Computed values

r²SCAN run on YAg₆Si₂ (No. 123) finished: elastic stiffness C11 = 138 GPa, elastic stiffness C12 = 79.5 GPa, elastic stiffness C13 = 90.7 GPa, elastic stiffness C33 = 133 GPa, elastic stiffness C44 = 45.6 GPa, elastic stiffness C66 = 47.3 GPa
r²SCAN run on Ca₃Pt₈Sb (No. 160) finished: average Bader volume per Ca atom = 12.6 Å³, average Bader volume per Pt atom = 20.7 Å³, average Bader volume per Sb atom = 22.2 Å³
r²SCAN run on Ca₃MnSc₃Se₈ (No. 166) finished: N(EF) = 0.24 per eV per atom
r2SCAN+SOC run on CaFeInO₄ (No. 63) finished: MCA constant = 0.25 MJ/m³, magneto-crystalline anisotropy energy E_MCA = 0.16 meV per magnetic atom